tetragonal OsCs$_2$Cl$_6$ in I4/mmm, #139 | r2SCAN+rVV10 | average QTAIM atomic volume of Cs: 34.7 Å³ | average QTAIM atomic volume of Os: 13.7 Å³ | average QTAIM atomic volume of Cl: 29.2 Å³